crystal  space group  system  functional  result
YSH  P6̄m2, hexagonal  -  PBEsol+SOC  calculated smallest valence-to-conduction band gap at the same k-point 1.955 eV
Ag₆AsPS₆  R3, rhombohedral  -  optB88-vdW  calculated smallest valence-to-conduction band gap at the same k-point 1.652 eV
HfMnRhGe  F4̄3m, cubic  -  DFT (PBEsol)  calculated smallest valence-to-conduction band gap at the same k-point 0.152 eV
Cs₂ThBr₆  Fm3̄m, cubic  lattice fixed to that of Cs₂ThI₆  HSE06 hybrid DFT  calculated smallest valence-to-conduction band gap at the same k-point 5.448 eV
CdHgS2  Pna21  -1.5% biaxial strain in the (001) plane  DFT (PBEsol)  calculated smallest valence-to-conduction band gap at the same k-point 0.255 eV
BeCdGeO₄  I4̄, tetragonal  -  HSE06 hybrid DFT  calculated smallest valence-to-conduction band gap at the same k-point 4.456 eV; hole effective mass (harmonic mean over directions) 1.735 m_0; VRH shear modulus G 51.60 GPa; Hill-averaged Young's modulus 133.7 GPa; elastic modulus C11 198.6 GPa; elastic modulus C12 98.77 GPa
RhSbS  Pmn2₁, orthorhombic  ε = +1.5% along [100], all other strain components zero  HSE06 hybrid DFT  calculated smallest valence-to-conduction band gap at the same k-point 1.596 eV
BaCaTi2O6  Pmm2  +2.4% biaxial strain in the (100) plane, other dimensions held  PBEsol+U  calculated smallest valence-to-conduction band gap at the same k-point 3.109 eV
ordered MgTiIrIn₀.₅Al₀.₅  P4̄m2, tetragonal  under biaxial strain of +1% in the (001) plane, other dimensions fixed  MVS  calculated smallest valence-to-conduction band gap at the same k-point 1.334 eV
TlMgSbBr₆  P312, trigonal  -  vdW-DF3-opt2  calculated smallest valence-to-conduction band gap at the same k-point 2.681 eV
ordered Sc₀.₂₅In₀.₂₅Al₀.₅N  P3m1, trigonal  -  DFT-LDA  calculated smallest valence-to-conduction band gap at the same k-point 1.701 eV
In₄SiO₈  C2/m, monoclinic  at 12 gigapascals  HSE06 hybrid DFT  calculated smallest valence-to-conduction band gap at the same k-point 3.238 eV